First-principles data

With rev-vdW-DF2, we obtain for SiSiSi* → Si2* + Si* on Ru(0001) (remark: this method missed its lab check; an adsorbate's atoms are at most weakly bonded to each other) a reaction barrier measured from the adsorbed reactant of 0.18 eV.